Cu1 Sr2(100) surface (No. 140), slab thickness = 11.4 Å
functional: r2SCAN+D4+SOC
remark: doubtful: it includes the strain energy of another functional's geometry
specific surface energy: 0.37 J/m²

ScTi2PtN (I4/mcm), neutral Pt vacancy, 30-atom cell
functional: MS-B86bl
density of electronic states g(E) within roughly 0.4 eV on either side of the Fermi level: 0.579 states/eV per atom

Cd2 O1 Se1(100) surface (No. 36), slab thickness = 9.3 Å
functional: hybrid DFT (HSE06)
ionization potential: 6.01 eV

Au3 In3 Sn2(110) surface (No. 25), slab thickness = 9.5 Å
functional: DFT (r2SCAN)
remark: doubtful: it includes the strain energy of another functional's geometry
specific surface energy: 0.37 J/m²

Au4Li2Pd (Immm)
functional: DFT (r2SCAN)
E_form: -0.38 eV/atom

TaMoN (P4/nmm), In substituting for Mo, 1 in 8
functional: MACE-MPA-0 (machine-learned potential)
energy of substitution: 1.96 eV

F6 Ni1 Rh1 (No. 148), oxygen atom occupying a fluorine lattice site, 16.7% O doping
functional: optB88-vdW
remark: doubtful
calculated largest energy gap near the Fermi level: 0.532 eV

α-ZnSO4, arsenic atom occupying an oxygen lattice site (site 2 of 3), 3.12% As doping
functional: SCAN0
remark: doubtful
calculated largest energy gap near the Fermi level: 3.453 eV